First-principles data

| Formula | Symmetry | System | Functional | Remark | Overall reaction energy per removed atom [eV] |
|---|---|---|---|---|---|
| bulk W | Im-3m | etch reaction W(s) + 2 CO(g) → W(CO)2(g) | rev-vdW-DF2//r2SCAN+rVV10 | not checked against measurements | 4.38 |
| bulk AgCl crystal | Fm-3m | etch reaction AgCl(s) + CO(g) → AgCl(CO)(g) | rev-vdW-DF2//r2SCAN+rVV10 | only r2SCAN+rVV10 has a lab check's verdict | 0.66 |